formula	case	method	remark	length of the new H-Ge bond in the product [Å]
Si(001) 2×1 surface with the first layer replaced by Ge, without co-adsorbates	reaction SiHCl* → SiCl* + H* (decomposition of an adsorbed fragment; the group's H moves to a surface Ge atom that is bonded to its site) bridging neighbouring atoms of two dimers in one row (Ge and Ge), cell cross-section 2.36 nm² parallel to the surface	r2SCAN+rVV10	a state with two lone dangling bonds may have a lower, spin-polarized form	1.54